Crystal	Symmetry	Case	Theory	Remark	Work function [eV]
Sr4HgPb2	R-3m	(10-11) surface, 9.6 Å film	rev-vdW-DF2	-	2.9
TiVAs (100) surface	P4/nmm, no. 129	7.1 Å film	HSE	doubtful	4.0
Nb₈Mo	-	(110)-oriented film, about 14 Å thick, with Ti for the outermost Nb	GGA-PBEsol	-	4.1
Sc₂FeSi₂ (010) surface	C2/m, no. 12	7.9 Å film	r²SCAN	-	4.0
Y2Ta2C3	C2/m	(001) surface, 5.4 Å film	HSE	-	3.9
titanium monosilicide (010) surface	Cmmm, no. 65	10.3 Å film	GGA-PBEsol	-	3.7
ZrMo₂Se₄Te₂	-	neutral Te vacancy (VTe) (next to 1 Mo and 2 Zr) in a sheet, 27-atom cell	LDA	doubtful	5.1
MoPt₄ (110) surface	I4/mmm, no. 139	7.7 Å film	v2-sregTM	-	5.2
ZrRuPdGa (100) surface	I-4m2, no. 119	8.4 Å film	HSE	-	3.9
Sc₂ZrN₃ (10-10) surface	P-3m1, no. 164	13.8 Å film	HSE12s	-	4.0
SrNiCuSi	P-6m2	(11-20) surface, 8.1 Å film	GAM	-	3.3
Mo₂PtPd₆ (001) surface	C2/m, no. 12	11.6 Å film	TM	-	4.9
Zr2Ge	I4/mcm	(101) surface, 10.4 Å film	HSE	-	3.4
K₂CuO₂	-	(110)-oriented film, about 11 Å thick (on the ordered crystal's own axes), with Co for the outermost Cu	GGA-PBEsol	-	3.9
YNb₂B₆	-	(10-10)-oriented film, about 14 Å thick ({11-20} on the underlying hexagonal axes), with V for the outermost Nb	r²SCAN	doubtful: this method may have relaxed the cell to another structure than the given one	5.7
HfTa₂Al₂ (101) surface	P4/mbm, no. 127	10.8 Å film	r2SCAN+SOC	-	3.9
Ti₄RhCo (101) surface	P4/mmm, no. 123	11.4 Å film	r2SCAN+rVV10	-	3.3
ScTi₅Co₆ (001) surface	Immm, no. 71	18.9 Å film	GGA-PBEsol	-	4.3
Pd₂AuAg₂In₂ (100) surface	C2/m, no. 12	9.1 Å film	HSE	-	4.0
In4Bi	C2/m	(001) surface, 11.0 Å film	HSE	-	3.9
rubidium ozonide (010) surface	P2₁/c, no. 14	8.5 Å film	HSE	doubtful: this k-mesh is coarse for a metal	4.4
MnPdS2	R-3m	(10-10) surface, 4.5 Å film	vdW-DF-C09	-	5.0
PdAgSn₂	-	(11-20)-oriented film, about 10 Å thick	BEEF-vdW	-	4.6
Mg₃PtAu₂ (101) surface	P4/mmm, no. 123	12.1 Å film	GGA-PBEsol	-	3.9